Compound; Space group; Case; Theory; Lowest optical-branch frequency at the BZ center (negative for an imaginary mode) [1/cm]
niobium diarsenide; No. 12; -1.5% biaxial strain in the (100) plane; PET-OMat-S (machine-learned potential); 119.0